Calculated properties

Task: estimate the HSEsol result for FeSn2TaO8 (#71) (remark: not the ground state).
Answer: largest on-site spin moment 4.176 μ_B

Task: estimate the WC result for ordered Mg0.75Hg0.25S (#215).
Answer: calculated minimum direct energy gap 1.842 eV

Task: estimate the PBEsol result for Cu2HgGeS4 (Pmn21) (at 12 GPa).
Answer: photon energy at which the absorption coefficient reaches 10 μm⁻¹ 2.091 eV, reflectivity at 589 nm 32.35 %, real part of the complex refractive index at 589 nm 3.568, k (589 nm) 0.480, real part of the complex refractive index at 193 nm 2.191 and k (193 nm) 1.836

Task: estimate the rigid-ion Morse (force field) result for inverse spinel Mg2TiO4 (#74) (+3% isotropic strain within the (001) plane).
Answer: strain-induced change in total energy 11.12 meV/atom and mean in-plane stress σ∥ (positive = tensile) 5.218 GPa

Task: estimate the HSE06 result for Li2Se (#224).
Answer: conduction-band effective mass 0.36 mₑ

Q: What does MACE-MPA-0 (machine-learned potential) give for Ti3V2Cr3 (#71) (remark: without LO-TO splitting)?
A: The maximum zone-center phonon frequency (no LO-TO splitting) is 242 cm^-1.

Q: What does LDA give for Ba3ZnAs2O (#123) (pressurized to 0.5 GPa)?
A: The reciprocal of the direction-averaged inverse hole effective mass is 0.254 mₑ.

Q: What does LDA give for BiO2 (#15) (+3% isotropic strain within the (001) plane) (remark: doubtful)?
A: The reciprocal of the direction-averaged inverse hole effective mass is 1.932 mₑ.